Q: What does r2SCAN+rVV10 give for Pa2SnO6 (P-1)?
A: The modulus of rigidity (G) is 51 GPa and the Young's modulus is 133 GPa.

Task: estimate the r2SCAN result for trigonal InTa6C3Se6 (P-31m).
Answer: modulus of rigidity (G) 31 GPa and Young's modulus 78 GPa